Relaxed structures from a DFT study of Fe on Re's site at the I2 stacking fault on (0001) in Re (P63/mmc)

They can include metastable forms and reference structures, such as a clean host or a free molecule. Learned potentials proposed many of the starting structures, and made any amorphous part.

A guest at one site (FeRe143, net moment 1.6 μB), relaxed in r2SCAN:
144
Lattice="8.2762 -4.7783 0 0 9.5565 0 -1.3794 -0.7964 26.7764" pbc="T T T"
Re 4.137 -2.385 -0.001
Re 0.016 0.009 0.011
Re 2.749 0.01 0.009
Re 5.517 0.003 -0.001
Re 1.383 2.376 0.009
Re 6.903 2.393 -0.001
Re 0.003 4.775 -0.001
Re 2.761 4.776 -0.001
Re 5.524 4.782 -0.001
Re 6.917 -3.998 2.228
Re 2.755 -1.564 2.229
Re 5.521 -1.598 2.225
Fe 1.372 0.792 2.212
Re 4.111 0.78 2.228
Re 6.895 0.794 2.228
Re 0.023 3.168 2.229
Re 2.731 3.17 2.228
Re 5.508 3.18 2.225
Re 1.377 5.581 2.225
Re 4.135 5.574 2.228
Re -0.004 7.989 2.228
Re 4.137 -2.384 4.449
Re 0.018 0.011 4.437
Re 2.745 0.011 4.44
Re 5.515 0.002 4.45
Re 1.382 2.372 4.44
Re 6.902 2.393 4.449
Re 0.003 4.775 4.449
Re 2.76 4.775 4.45
Re 5.524 4.781 4.449
Re 6.892 -2.385 4.457
Re 4.148 2.395 4.458
Re 1.381 7.161 4.457
Re 6.897 -3.986 6.67
Re 2.758 -1.591 6.67
Re 5.519 -1.595 6.691
Re 1.377 0.795 6.731
Re 4.134 0.793 6.671
Re 6.895 0.795 6.678
Re 0.001 3.184 6.67
Re 2.753 3.183 6.671
Re 5.512 3.183 6.692
Re 1.378 5.577 6.691
Re 4.136 5.574 6.678
Re -0.003 7.966 6.67
Re 4.138 -2.389 8.903
Re 6.9 -2.388 8.901
Re 0 0 8.908
Re 2.764 0 8.907
Re 5.519 0.005 8.903
Re 1.382 2.394 8.907
Re 4.14 2.39 8.902
Re 6.903 2.39 8.902
Re 0 4.778 8.903
Re 2.764 4.778 8.903
Re 5.521 4.783 8.902
Re 1.382 7.169 8.901
Re 5.516 -1.592 11.146
Re 1.379 0.796 11.138
Re 5.518 3.186 11.146
Re 1.379 5.573 11.146
Re 6.895 -3.982 11.16
Re 2.759 -1.594 11.16
Re 4.139 0.797 11.16
Re 6.897 0.796 11.154
Re -0.001 3.186 11.16
Re 2.76 3.186 11.16
Re 4.138 5.575 11.154
Re -0.001 7.962 11.16
Re 5.517 -3.184 13.375
Re 1.379 -0.795 13.375
Re 4.139 -0.796 13.376
Re 6.896 -0.797 13.375
Re 0.001 1.592 13.375
Re 2.759 1.593 13.376
Re 5.519 1.594 13.375
Re 1.38 3.983 13.376
Re 4.14 3.983 13.375
Re 6.896 3.981 13.376
Re 0.001 6.37 13.375
Re 2.758 6.371 13.375
Re 4.136 -2.391 15.626
Re 6.895 -2.391 15.629
Re -0.003 -0.002 15.624
Re 2.757 -0.002 15.63
Re 5.515 -0.001 15.628
Re 1.377 2.389 15.63
Re 4.135 2.388 15.625
Re 6.895 2.387 15.63
Re -0.003 4.777 15.626
Re 2.757 4.777 15.628
Re 5.515 4.777 15.63
Re 1.377 7.167 15.629
Re 5.519 -3.184 17.846
Re 1.381 -0.794 17.846
Re 4.141 -0.796 17.847
Re 6.9 -0.795 17.846
Re 0.003 1.593 17.846
Re 2.761 1.594 17.844
Re 5.518 1.594 17.846
Re 1.381 3.984 17.847
Re 4.14 3.982 17.846
Re 6.899 3.983 17.846
Re 0.002 6.372 17.846
Re 2.761 6.373 17.846
Re 4.136 -2.391 20.091
Re 6.895 -2.39 20.081
Re -0.002 -0.001 20.098
Re 2.758 -0.001 20.08
Re 5.516 -0.001 20.084
Re 1.378 2.389 20.08
Re 4.136 2.388 20.091
Re 6.895 2.388 20.08
Re -0.002 4.777 20.091
Re 2.757 4.777 20.084
Re 5.515 4.777 20.08
Re 1.377 7.166 20.081
Re 5.52 -3.184 22.314
Re 1.384 -0.795 22.308
Re 4.14 -0.792 22.313
Re 6.898 -0.797 22.314
Re 0.003 1.596 22.308
Re 2.761 1.594 22.315
Re 5.523 1.594 22.313
Re 1.384 3.982 22.313
Re 4.142 3.986 22.313
Re 6.897 3.982 22.309
Re 0.003 6.373 22.314
Re 2.759 6.372 22.314
Re 4.137 -2.392 24.544
Re -0.003 -0.002 24.515
Re 4.132 2.386 24.544
Re -0.003 4.779 24.544
Re 6.896 -2.392 24.559
Re 2.753 -0.004 24.56
Re 5.514 -0.002 24.552
Re 1.373 2.386 24.56
Re 6.893 2.391 24.56
Re 2.756 4.777 24.552
Re 5.517 4.774 24.56
Re 1.376 7.169 24.559
Re 5.515 -3.181 26.767
Re 2.768 1.598 26.768
Re 0.003 6.367 26.767

A guest at one site (FeRe143, net moment 1.9 μB), relaxed in r2SCAN:
144
Lattice="8.2762 -4.7783 0 0 9.5565 0 -1.3794 -0.7964 26.7764" pbc="T T T"
Re 5.522 -0.002 -0.003
Re 2.759 4.783 -0.003
Re 6.894 -3.983 2.217
Re 2.757 -1.594 2.217
Re 4.136 0.795 2.217
Re 6.895 0.795 2.22
Re -0.002 3.184 2.217
Re 2.757 3.184 2.217
Re 4.136 5.574 2.22
Re -0.002 7.962 2.217
Re 5.515 -1.594 2.251
Re 1.377 0.795 2.257
Re 5.515 3.184 2.251
Re 1.378 5.573 2.251
Re 4.133 -2.389 4.463
Re 6.901 -2.389 4.461
Re -0.002 -0.001 4.459
Re 2.765 -0.001 4.46
Re 5.518 0.008 4.462
Re 1.382 2.395 4.46
Re 4.138 2.389 4.462
Re 6.906 2.389 4.462
Re -0.003 4.774 4.463
Re 2.766 4.775 4.462
Re 5.522 4.786 4.462
Re 1.381 7.171 4.461
Re 6.898 -3.985 6.715
Re 2.758 -1.59 6.715
Re 5.518 -1.595 6.668
Re 1.377 0.795 6.651
Re 4.133 0.793 6.715
Re 6.895 0.796 6.705
Re 0.002 3.183 6.715
Re 2.753 3.183 6.715
Re 5.513 3.183 6.668
Re 1.378 5.576 6.668
Re 4.137 5.573 6.705
Re -0.002 7.966 6.715
Re 4.142 -2.386 8.914
Re 6.891 -2.383 8.915
Re 0.019 0.011 8.932
Re 2.744 0.012 8.931
Re 5.518 -0.001 8.914
Re 1.382 2.371 8.931
Re 4.15 2.396 8.914
Re 6.899 2.392 8.914
Re 0.005 4.78 8.914
Re 2.759 4.779 8.914
Re 5.521 4.778 8.914
Re 1.382 7.159 8.915
Re 6.91 -3.983 11.145
Re 2.751 -1.58 11.146
Re 4.123 0.796 11.145
Re 0.007 3.173 11.146
Re 2.751 3.173 11.145
Re 0.005 7.976 11.145
Re 5.52 -1.595 11.172
Fe 1.379 0.796 11.167
Re 6.897 0.795 11.153
Re 5.514 3.183 11.173
Re 1.379 5.578 11.172
Re 4.137 5.575 11.153
Re 5.519 -3.188 13.376
Re 1.38 -0.785 13.361
Re 4.14 -0.797 13.374
Re 6.899 -0.797 13.377
Re 0.01 1.587 13.361
Re 2.749 1.587 13.361
Re 5.516 1.59 13.376
Re 1.38 3.984 13.374
Re 4.135 3.983 13.376
Re 6.895 3.981 13.374
Re -0.002 6.373 13.376
Re 2.759 6.374 13.377
Re 4.135 -2.39 15.612
Re 6.896 -2.392 15.618
Re -0.003 -0.001 15.614
Re 2.756 -0.002 15.621
Re 5.513 -0.002 15.619
Re 1.376 2.387 15.621
Re 4.133 2.386 15.612
Re 6.895 2.389 15.62
Re -0.002 4.776 15.612
Re 2.754 4.776 15.619
Re 5.516 4.776 15.62
Re 1.377 7.168 15.618
Re 5.518 -3.184 17.843
Re 1.38 -0.795 17.841
Re 4.14 -0.797 17.842
Re 6.899 -0.795 17.843
Re 0.002 1.593 17.841
Re 2.761 1.594 17.84
Re 5.518 1.595 17.842
Re 1.38 3.984 17.842
Re 4.14 3.981 17.842
Re 6.9 3.984 17.841
Re 0.002 6.37 17.843
Re 2.761 6.372 17.843
Re 4.136 -2.39 20.085
Re 6.894 -2.39 20.07
Re -0.003 -0.002 20.085
Re 2.756 -0.001 20.068
Re 5.515 -0.001 20.071
Re 1.377 2.388 20.068
Re 4.137 2.389 20.085
Re 6.895 2.388 20.07
Re -0.002 4.777 20.085
Re 2.756 4.777 20.071
Re 5.516 4.777 20.07
Re 1.378 7.165 20.07
Re 5.521 -3.185 22.308
Re 1.384 -0.796 22.308
Re 4.141 -0.792 22.308
Re 6.897 -0.796 22.308
Re 0.003 1.597 22.308
Re 2.76 1.593 22.307
Re 5.523 1.594 22.308
Re 1.384 3.982 22.308
Re 4.141 3.986 22.308
Re 6.898 3.982 22.309
Re 0.003 6.374 22.308
Re 2.759 6.371 22.308
Re 4.136 -2.391 24.524
Re 6.894 -2.39 24.548
Re -0.003 -0.002 24.523
Re 2.756 -0.002 24.549
Re 5.515 -0.002 24.547
Re 1.376 2.387 24.549
Re 4.135 2.387 24.524
Re 6.894 2.387 24.549
Re -0.003 4.777 24.524
Re 2.756 4.777 24.547
Re 5.514 4.777 24.549
Re 1.377 7.166 24.548
Re 2.765 -3.182 26.773
Re 5.518 -3.182 26.773
Re -1.373 -0.793 26.772
Re 1.38 -0.792 26.773
Re 0.004 1.591 26.773
Re 2.765 1.596 26.772
Re 5.517 1.596 26.773
Re -1.373 3.986 26.773
Re 4.141 3.98 26.773
Re 0.003 6.37 26.773

A guest at one site (FeRe143, net moment 1.9 μB), relaxed in r2SCAN:
144
Lattice="8.2762 -4.7783 0 0 9.5565 0 -1.3794 -0.7964 26.7764" pbc="T T T"
Re 4.141 -2.388 0.019
Re 0.003 0.002 0.027
Re 4.14 2.39 0.018
Re 0.002 4.781 0.019
Re 6.889 -3.98 2.227
Re 2.754 -1.593 2.233
Re 5.521 -1.592 2.233
Re 1.383 0.799 2.227
Re 4.135 0.79 2.231
Re 6.89 0.799 2.23
Re -0.002 3.181 2.233
Re 2.751 3.186 2.231
Re 5.518 3.186 2.235
Re 1.382 5.577 2.233
Re 4.137 5.568 2.23
Re -0.003 7.956 2.227
Re 4.136 -2.386 4.441
Re 0.002 0.001 4.394
Re 4.143 2.392 4.441
Re 0.002 4.775 4.441
Re 6.899 -2.391 4.481
Re 2.758 0.003 4.481
Re 5.52 0.002 4.469
Re 1.382 2.387 4.481
Re 6.903 2.392 4.481
Re 2.762 4.779 4.469
Re 5.523 4.782 4.481
Re 1.378 7.17 4.481
Re 6.913 -3.992 6.703
Re 2.769 -1.599 6.687
Re 5.519 -1.597 6.693
Re 1.361 0.786 6.702
Re 4.133 0.795 6.695
Re 6.898 0.799 6.695
Re 0 3.197 6.687
Re 2.755 3.182 6.695
Re 5.505 3.178 6.686
Re 1.376 5.578 6.693
Re 4.141 5.574 6.695
Re -0.001 7.983 6.703
Re 4.134 -2.383 8.919
Re 6.897 -2.413 8.899
Fe 0.003 0.002 8.949
Re 2.739 0.018 8.899
Re 5.521 0.002 8.904
Re 1.385 2.364 8.899
Re 4.148 2.395 8.918
Re 6.925 2.403 8.899
Re 0.003 4.772 8.919
Re 2.762 4.781 8.904
Re 5.543 4.795 8.899
Re 1.359 7.18 8.899
Re 6.903 -3.985 11.147
Re 1.374 0.794 11.148
Re 0 7.971 11.147
Re 2.761 -1.593 11.16
Re 5.52 -1.594 11.152
Re 4.137 0.794 11.152
Re 6.896 0.8 11.151
Re 0.001 3.187 11.16
Re 2.756 3.185 11.152
Re 5.515 3.184 11.16
Re 1.38 5.578 11.152
Re 4.141 5.572 11.151
Re 5.519 -3.186 13.368
Re 1.384 -0.799 13.382
Re 4.139 -0.798 13.372
Re 6.898 -0.795 13.364
Re 0 1.598 13.382
Re 2.758 1.592 13.36
Re 5.516 1.593 13.372
Re 1.378 3.983 13.372
Re 4.138 3.981 13.372
Re 6.893 3.98 13.371
Re 0 6.373 13.368
Re 2.76 6.372 13.364
Re 4.134 -2.392 15.624
Re 6.894 -2.39 15.623
Re -0.004 -0.002 15.625
Re 2.755 0.001 15.623
Re 5.516 -0.002 15.626
Re 1.378 2.386 15.623
Re 4.134 2.387 15.623
Re 6.895 2.39 15.623
Re -0.004 4.776 15.624
Re 2.756 4.778 15.626
Re 5.517 4.776 15.623
Re 1.377 7.165 15.623
Re 5.519 -3.185 17.836
Re 1.381 -0.796 17.834
Re 4.14 -0.796 17.837
Re 0.001 1.593 17.834
Re 5.518 1.594 17.835
Re 1.381 3.984 17.837
Re 4.139 3.982 17.835
Re 0.001 6.372 17.836
Re 6.899 -0.795 17.853
Re 2.76 1.593 17.854
Re 6.898 3.982 17.854
Re 2.76 6.372 17.853
Re 4.138 -2.389 20.08
Re 6.894 -2.393 20.079
Re 0 0 20.078
Re 2.756 -0.004 20.079
Re 5.513 0 20.079
Re 1.374 2.389 20.079
Re 4.139 2.39 20.081
Re 6.895 2.385 20.079
Re 0 4.778 20.08
Re 2.756 4.774 20.079
Re 5.513 4.778 20.079
Re 1.374 7.167 20.079
Re 5.519 -3.185 22.317
Re 1.382 -0.795 22.318
Re 4.14 -0.795 22.314
Re 6.898 -0.796 22.291
Re 0.002 1.594 22.318
Re 2.76 1.594 22.29
Re 5.519 1.594 22.317
Re 1.381 3.983 22.314
Re 4.14 3.983 22.317
Re 6.898 3.983 22.286
Re 0.001 6.372 22.317
Re 2.76 6.372 22.291
Re 4.131 -2.393 24.542
Re 6.893 -2.387 24.543
Re -0.006 -0.004 24.544
Re 2.756 0.002 24.543
Re 5.517 -0.004 24.544
Re 1.379 2.386 24.543
Re 4.131 2.385 24.541
Re 6.893 2.391 24.545
Re -0.007 4.774 24.542
Re 2.755 4.78 24.544
Re 5.517 4.774 24.545
Re 1.379 7.164 24.543
Re 5.521 -3.183 26.76
Re 1.383 -0.796 26.758
Re 4.141 -0.795 26.766
Re 0.002 1.595 26.758
Re 5.519 1.595 26.759
Re 1.382 3.984 26.766
Re 4.14 3.982 26.759
Re 0.004 6.372 26.76

A guest at one site (FeRe143, net moment 1.5 μB), relaxed in r2SCAN:
144
Lattice="8.2762 -4.7783 0 0 9.5565 0 -1.3794 -0.7964 26.7764" pbc="T T T"
Re 4.137 -2.389 -0.001
Re 6.901 -2.388 0
Re 5.52 0.006 -0.002
Re 4.14 2.39 0.001
Re 6.903 2.39 -0.002
Re 0 4.777 -0.001
Re 2.765 4.778 -0.002
Re 5.521 4.784 -0.002
Re 1.382 7.17 0
Re 6.896 -3.986 2.248
Re 2.757 -1.591 2.248
Re 5.517 -1.596 2.222
Re 1.376 0.794 2.193
Re 4.133 0.793 2.248
Re 6.894 0.795 2.241
Re 0 3.183 2.248
Re 2.753 3.183 2.248
Re 5.512 3.182 2.221
Re 1.377 5.576 2.222
Re 4.136 5.573 2.241
Re -0.003 7.965 2.248
Re 4.137 -2.385 4.46
Re 6.892 -2.385 4.455
Re 0.017 0.01 4.472
Re 2.746 0.01 4.471
Re 5.515 0.002 4.461
Re 1.382 2.373 4.471
Re 4.147 2.394 4.455
Re 6.901 2.393 4.46
Re 0.003 4.776 4.46
Re 2.759 4.776 4.461
Re 5.523 4.78 4.46
Re 1.381 7.161 4.455
Re 6.919 -3.997 6.687
Re 2.756 -1.566 6.687
Re 5.522 -1.598 6.696
Fe 1.377 0.795 6.684
Re 4.112 0.781 6.687
Re 6.895 0.795 6.686
Re 0.022 3.17 6.687
Re 2.732 3.17 6.687
Re 5.508 3.18 6.696
Re 1.377 5.581 6.696
Re 4.136 5.573 6.686
Re -0.002 7.99 6.687
Re 4.137 -2.386 8.902
Re 6.896 -2.385 8.91
Re 0.016 0.009 8.893
Re 2.748 0.01 8.895
Re 5.517 0.003 8.902
Re 1.382 2.375 8.895
Re 4.145 2.393 8.91
Re 6.903 2.392 8.902
Re 0.002 4.776 8.902
Re 2.761 4.776 8.902
Re 5.523 4.782 8.902
Re 1.382 7.164 8.91
Re 6.901 -3.983 11.141
Re 2.757 -1.588 11.142
Re 4.133 0.796 11.141
Re 0.003 3.182 11.142
Re 2.755 3.182 11.141
Re 0.001 7.968 11.141
Re 5.521 -1.595 11.152
Re 1.379 0.796 11.187
Re 6.897 0.796 11.15
Re 5.514 3.183 11.152
Re 1.379 5.579 11.152
Re 4.138 5.575 11.15
Re 5.518 -3.186 13.373
Re 1.379 -0.799 13.375
Re 4.139 -0.797 13.371
Re 6.899 -0.796 13.371
Re -0.003 1.594 13.375
Re 2.762 1.594 13.375
Re 5.517 1.592 13.373
Re 1.38 3.983 13.371
Re 4.137 3.982 13.373
Re 6.896 3.982 13.371
Re 0 6.372 13.373
Re 2.76 6.372 13.371
Re 4.136 -2.391 15.627
Re 6.893 -2.389 15.624
Re -0.002 -0.001 15.627
Re 2.756 -0.001 15.62
Re 5.515 -0.002 15.622
Re 1.377 2.388 15.62
Re 4.137 2.388 15.629
Re 6.894 2.388 15.622
Re -0.003 4.777 15.627
Re 2.756 4.777 15.622
Re 5.515 4.777 15.622
Re 1.377 7.164 15.624
Re 5.52 -3.185 17.843
Re 1.382 -0.796 17.842
Re 4.14 -0.794 17.842
Re 6.899 -0.796 17.844
Re 0.002 1.594 17.842
Re 2.76 1.594 17.844
Re 5.52 1.593 17.843
Re 1.382 3.983 17.842
Re 4.14 3.984 17.843
Re 6.898 3.982 17.843
Re 0.002 6.373 17.843
Re 2.76 6.372 17.844
Re 4.137 -2.39 20.074
Re 6.895 -2.391 20.085
Re -0.002 -0.001 20.071
Re 2.757 -0.001 20.085
Re 5.515 -0.002 20.083
Re 1.378 2.388 20.085
Re 4.136 2.388 20.073
Re 6.895 2.388 20.085
Re -0.002 4.778 20.074
Re 2.756 4.777 20.083
Re 5.515 4.777 20.085
Re 1.377 7.167 20.085
Re 5.519 -3.183 22.309
Re 1.381 -0.794 22.309
Re 4.141 -0.797 22.31
Re 6.902 -0.794 22.309
Re 0.003 1.593 22.309
Re 2.763 1.595 22.307
Re 5.518 1.595 22.31
Re 1.381 3.985 22.31
Re 4.14 3.981 22.31
Re 6.901 3.984 22.309
Re 0.003 6.371 22.309
Re 2.763 6.374 22.309
Re 6.894 -2.391 24.539
Re 2.756 -0.001 24.539
Re 5.515 -0.002 24.542
Re 1.377 2.388 24.539
Re 6.893 2.387 24.538
Re 2.756 4.777 24.542
Re 5.514 4.776 24.538
Re 1.376 7.165 24.539
Re 4.135 -2.391 24.558
Re -0.003 -0.002 24.565
Re 4.135 2.387 24.558
Re -0.003 4.777 24.558
Re -1.379 -0.796 26.771
Re 1.385 -0.796 26.771
Re 0.003 1.598 26.771

A guest at one site (FeRe143, net moment 1.6 μB), relaxed in r2SCAN:
144
Lattice="8.2762 -4.7783 0 0 9.5565 0 -1.3794 -0.7964 26.7764" pbc="T T T"
Re 4.135 -2.383 -0.002
Fe 0.007 0.004 0.01
Re 4.149 2.395 -0.001
Re 0.004 4.773 -0.002
Re 6.907 -3.991 2.213
Re 2.761 -1.597 2.229
Re 5.52 -1.597 2.222
Re 1.364 0.788 2.21
Re 4.132 0.792 2.222
Re 6.895 0.799 2.222
Re -0.002 3.19 2.229
Re 2.752 3.183 2.222
Re 5.509 3.181 2.229
Re 1.377 5.578 2.222
Re 4.14 5.571 2.222
Re -0.003 7.977 2.213
Re 4.138 -2.387 4.45
Re 6.899 -2.391 4.439
Re 2.758 0.004 4.439
Re 5.52 0.001 4.446
Re 1.382 2.387 4.439
Re 6.902 2.392 4.439
Re 0.002 4.777 4.45
Re 2.761 4.78 4.446
Re 5.523 4.781 4.439
Re 1.379 7.17 4.439
Re 0.002 0.001 4.48
Re 4.143 2.392 4.451
Re 6.894 -3.982 6.69
Re 2.758 -1.594 6.683
Re 5.518 -1.594 6.685
Re 1.379 0.796 6.69
Re 4.136 0.793 6.685
Re 6.893 0.797 6.685
Re -0.002 3.185 6.683
Re 2.755 3.185 6.685
Re 5.515 3.184 6.684
Re 1.379 5.575 6.685
Re 4.137 5.571 6.685
Re -0.002 7.961 6.69
Re 4.14 -2.388 8.9
Re 6.899 -2.387 8.906
Re 0.002 0.001 8.894
Re 2.762 0.001 8.907
Re 5.52 0.001 8.904
Re 1.382 2.391 8.907
Re 4.14 2.39 8.9
Re 6.898 2.39 8.907
Re 0.002 4.78 8.9
Re 2.761 4.78 8.904
Re 5.519 4.779 8.907
Re 1.383 7.169 8.906
Re 6.896 -3.981 11.156
Re 2.759 -1.592 11.157
Re 5.516 -1.594 11.156
Re 1.379 0.796 11.156
Re 4.139 0.796 11.156
Re 6.896 0.796 11.156
Re 0 3.185 11.157
Re 2.759 3.186 11.156
Re 5.516 3.184 11.157
Re 1.378 5.574 11.156
Re 4.138 5.574 11.156
Re 0 7.963 11.156
Re 5.518 -3.187 13.381
Re 1.38 -0.796 13.382
Re 4.138 -0.797 13.379
Re 6.897 -0.797 13.371
Re 0 1.593 13.382
Re 2.759 1.593 13.371
Re 5.517 1.593 13.381
Re 1.379 3.982 13.379
Re 4.138 3.982 13.381
Re 6.896 3.981 13.368
Re -0.001 6.372 13.381
Re 2.758 6.371 13.371
Re 4.134 -2.392 15.629
Re 6.894 -2.389 15.627
Re -0.004 -0.002 15.63
Re 2.756 0 15.628
Re 5.516 -0.003 15.629
Re 1.378 2.387 15.628
Re 4.133 2.386 15.628
Re 6.894 2.389 15.629
Re -0.005 4.776 15.629
Re 2.755 4.779 15.629
Re 5.516 4.776 15.629
Re 1.378 7.165 15.627
Re 5.52 -3.184 17.841
Re 1.381 -0.796 17.84
Re 4.14 -0.796 17.847
Re 0.002 1.594 17.84
Re 5.518 1.594 17.84
Re 1.381 3.983 17.847
Re 4.139 3.982 17.84
Re 0.003 6.372 17.841
Re 6.898 -0.795 17.861
Re 2.76 1.593 17.86
Re 6.898 3.983 17.87
Re 2.76 6.372 17.861
Re 4.139 -2.389 20.085
Re 6.894 -2.392 20.088
Re 0.002 0.001 20.082
Re 2.755 -0.005 20.086
Re 5.512 0.001 20.085
Re 1.373 2.389 20.086
Re 4.137 2.389 20.087
Re 6.894 2.384 20.081
Re 0.001 4.779 20.085
Re 2.757 4.773 20.085
Re 5.512 4.779 20.081
Re 1.375 7.167 20.088
Re 5.52 -3.187 22.33
Re 1.379 -0.792 22.33
Re 4.141 -0.795 22.322
Re 6.899 -0.798 22.303
Re 0.004 1.591 22.33
Re 2.764 1.596 22.303
Re 5.523 1.595 22.33
Re 1.382 3.983 22.322
Re 4.143 3.986 22.33
Re 6.899 3.983 22.264
Re 0 6.374 22.33
Re 2.758 6.374 22.303
Re 4.138 -2.395 24.547
Re 6.894 -2.383 24.539
Re 2.752 -0.003 24.548
Re 5.516 0.002 24.547
Re 1.374 2.385 24.548
Re 4.127 2.383 24.539
Re -0.005 4.781 24.547
Re 2.76 4.776 24.547
Re 1.384 7.162 24.539
Re -0.019 -0.011 24.56
Re 6.893 2.406 24.557
Re 5.53 4.767 24.557
Re 5.522 -3.214 26.767
Re 1.359 -0.779 26.767
Re 4.142 -0.795 26.768
Re 0.005 1.567 26.767
Re 5.546 1.609 26.767
Re 1.383 3.985 26.768
Re 4.166 3.999 26.767
Re -0.022 6.389 26.767
